Calculated properties

[r²SCAN] CoIrPt4Ni2Si8 (space group Cm) (remark: doubtful: it includes the strain energy of another functional's geometry): excess enthalpy over a mechanical mixture of Pm IrPt2NiSi4 and Pm CoPt2NiSi4 = 0.485 meV per atom